Task: estimate the r2SCAN result for monoclinic Zr2Ta4Al3C3 in C2/c.
Answer: electric field gradient Vzz at Zr 4.45 ×10²¹ V/m², zirconium electric field gradient (EFG) asymmetry parameter 0.34, magnitude of CQ(Zr) 18.9 MHz and highest nuclear quadrupole resonance frequency of zirconium 5.56 MHz